| Compound | Symmetry | Functional | Result |
|---|---|---|---|
| FrEuO2 | P63/mmc | DFT-r2SCAN | mean Bader atomic volume of francium 32.1 Å3; mean Bader atomic volume of europium 16.2 Å3; mean Bader atomic volume of oxygen 16.1 Å3 |
| La2Pd2Zn15 | R-3m | DFT-r2SCAN | mean Bader atomic volume of lanthanum 22.1 Å3; mean Bader atomic volume of palladium 18.6 Å3; mean Bader atomic volume of zinc 15.3 Å3 |
| Pb4Eu3BiO14 | R-3m | DFT-r2SCAN | mean Bader atomic volume of lead 14.2 Å3; mean Bader atomic volume of europium 15.5 Å3; mean Bader atomic volume of bismuth 17.7 Å3; mean Bader atomic volume of oxygen 13.9 Å3 |
| Rb5TlF6 | C2/m | DFT-r2SCAN | mean Bader atomic volume of rubidium 26.0 Å3; mean Bader atomic volume of thallium 30.4 Å3; mean Bader atomic volume of fluorine 17.6 Å3 |
| Cu4InP10 | R3m | DFT-r2SCAN | mean Bader atomic volume of copper 15.5 Å3; mean Bader atomic volume of indium 22.1 Å3; mean Bader atomic volume of phosphorus 18.8 Å3 |
| La2SeSF2 | P4mm | DFT-r2SCAN | mean Bader atomic volume of lanthanum 19.1 Å3; mean Bader atomic volume of selenium 29.1 Å3; mean Bader atomic volume of sulfur 27.4 Å3; mean Bader atomic volume of fluorine 12.3 Å3 |
| Mg3Rh4Ga | R-3m | DFT-r2SCAN | mean Bader atomic volume of magnesium 5.0 Å3; mean Bader atomic volume of rhodium 21.8 Å3; mean Bader atomic volume of gallium 12.1 Å3 |
| Cs2RbCr2Br7 | I4/mmm | r2SCAN+U+rVV10 | mean Bader atomic volume of cesium 38.1 Å3; mean Bader atomic volume of rubidium 28.0 Å3; mean Bader atomic volume of chromium 12.1 Å3; mean Bader atomic volume of bromine 36.2 Å3 |